First-principles data

Calculations on the reaction [C6H15O3Si]* + RuCp2 → C5H5* + [C6H15O3Si]Ru(C5H5)* (RuCp2 = bis(cyclopentadienyl)ruthenium) at a full inhibitor layer of trimethoxy(propyl)silane (bound by Si(nPr)(OMe)3 → SiC6H15O3* + ½ H2; 1.9 per nm²) on bare Ru(0001) (1.57 nm² cell, gas at 10 Pa) with transition-state theory on rev-vdW-DF2//r2SCAN+rVV10 (remark: not checked against measurements; a structure isn't fully relaxed; from a constrained structure, not a true saddle; the final products' energy is unknown; with estimated vibrations) yield a log10 of the net turnover frequency in s⁻¹ at 150 °C, neglecting competing reactions of -46.8, a log10 of the net turnover frequency in s⁻¹ at 250 °C, neglecting competing reactions of -37.9 and a log10 of the net turnover frequency in s⁻¹ at 350 °C, neglecting competing reactions of -31.9. With transition-state theory on rev-vdW-DF2//r2SCAN+rVV10, we obtain for the reaction PhPO3H2 → C6H6O3P* + H* (by O-H scission, opening one of the surface's Si-O bonds; PhPO3H2 = phenylphosphonic acid) on OH-terminated amorphous SiO2 (4.1 OH nm⁻²) (1.45 nm² supercell, gas pressure 10 Pa) (remark: this method missed its lab check on sticking probabilities; one patch of a glass that a learned potential made; the product can fall back, so it assumes a further step that takes 1 s; the slab has a lower form; with estimated vibrations) a log10 of the net turnover frequency in s⁻¹ at 150 °C, neglecting competing reactions of -5.4, a log10 of the net turnover frequency in s⁻¹ at 250 °C, neglecting competing reactions of -5.8, a log10 of the net turnover frequency in s⁻¹ at 350 °C, neglecting competing reactions of -7.5 and a log10 of the net turnover frequency in s⁻¹ at 450 °C, neglecting competing reactions of -8.7.